monoclinic hafnium dioxide, vacancy on the hafnium sublattice (VHf), charge +1, spin 1/2, about C1 symmetry, nucleus: O with 3 Hf at 2.08 to 2.19 Å and 1 O at 2.19 Å, 2.19 Å from the atom with the most spin; HSE06 (remark: a lower, rearranged state exists; the state is in doubt); principal ¹⁷O hyperfine value (smallest in size): -7.44 MHz; principal ¹⁷O hyperfine value (middle in size): -8.25 MHz; principal ¹⁷O hyperfine value (largest in size): -154 MHz; core-polarization part of the isotropic ¹⁷O hyperfine coupling: 41.7 MHz
beta-Ga2O3 [C2/m], F on O's site next to a vacancy of Ga, charge -1, spin 1/2, on the Ga site with 4 O at a mean 1.84 Å and the O site with 3 Ga at a mean 1.91 Å, about Cs symmetry, nucleus: O with 2 Ga at 1.97 to 1.98 Å, with the most spin; HSE06; principal ¹⁷O hyperfine value (smallest in size): 86.6 MHz; principal ¹⁷O hyperfine value (middle in size): 88.9 MHz; principal ¹⁷O hyperfine value (largest in size): -318 MHz; core-polarization part of the isotropic ¹⁷O hyperfine coupling: 116 MHz
α-quartz SiO2 [P3221], C on O's site, charge +1, spin 1/2, about C1 symmetry, nucleus: O with 1 C at 1.38 Å and 1 Si at 1.67 Å, 1.38 Å from the atom with the most spin; HSE06 (remark: this charge is never the stable one); principal ¹⁷O hyperfine value (smallest in size): 7.06 MHz; principal ¹⁷O hyperfine value (middle in size): 9.04 MHz; principal ¹⁷O hyperfine value (largest in size): -69.5 MHz; core-polarization part of the isotropic ¹⁷O hyperfine coupling: 20.1 MHz
rutile germanium oxide, vacancy-hydrogen pair (V_Ge–Hᵢ), charge -2, spin 1/2, about Cs symmetry, nucleus: O with 3 Ge at 1.87 to 1.91 Å, 2.66 Å from the atom with the most spin, mean of 2 alike; HSE06; principal ¹⁷O hyperfine value (smallest in size): -0.14 MHz; principal ¹⁷O hyperfine value (middle in size): -0.41 MHz; principal ¹⁷O hyperfine value (largest in size): -11.6 MHz; core-polarization part of the isotropic ¹⁷O hyperfine coupling: 2.72 MHz
α-aluminium oxide [R-3c, rhombohedral], lanthanum substituting for aluminum (LaAl), charge +1, spin 1/2, about C1 symmetry, nucleus: O with 4 Al at 1.88 to 2.22 Å and 1 O at 2.08 Å, with the most spin; HSE06; principal ¹⁷O hyperfine value (smallest in size): 22.9 MHz; principal ¹⁷O hyperfine value (middle in size): 23.1 MHz; principal ¹⁷O hyperfine value (largest in size): -227 MHz; core-polarization part of the isotropic ¹⁷O hyperfine coupling: 70.3 MHz
baddeleyite (zirconium oxide), nitrogen-vacancy pair (NO–VO), charge 0, spin 1/2, on the O site with 4 Zr at a mean 2.21 Å and the O site with 3 Zr at a mean 2.09 Å, about C1 symmetry, nucleus: O with 4 Zr at 2.17 to 2.29 Å, 6.12 Å from the atom with the most spin; HSE06; principal ¹⁷O hyperfine value (smallest in size): -7.93 MHz; principal ¹⁷O hyperfine value (middle in size): -7.94 MHz; principal ¹⁷O hyperfine value (largest in size): -10.8 MHz; core-polarization part of the isotropic ¹⁷O hyperfine coupling: 0.56 MHz
InGaZnO4 [P2/m], Al on Ga's site next to a vacancy of Ga, Ga and Zn ordered in rows, charge -2, spin 1/2, about Cs symmetry, nucleus: O with 1 Al at 1.91 Å and 3 In at 2.21 to 2.24 Å, 2.61 Å from the atom with the most spin; HSE06; principal ¹⁷O hyperfine value (smallest in size): 1.65 MHz; principal ¹⁷O hyperfine value (middle in size): 1.76 MHz; principal ¹⁷O hyperfine value (largest in size): -19.7 MHz; core-polarization part of the isotropic ¹⁷O hyperfine coupling: 5.92 MHz
rutile titania, gallium substituting for titanium (GaTi), charge 0, spin 1/2, about C1 symmetry, nucleus: O with 3 Ti at 1.92 to 2.01 Å, 2.74 Å from the atom with the most spin, mean of 2 alike; HSE06; principal ¹⁷O hyperfine value (smallest in size): 0.24 MHz; principal ¹⁷O hyperfine value (middle in size): 0.33 MHz; principal ¹⁷O hyperfine value (largest in size): -9.77 MHz; core-polarization part of the isotropic ¹⁷O hyperfine coupling: 2.64 MHz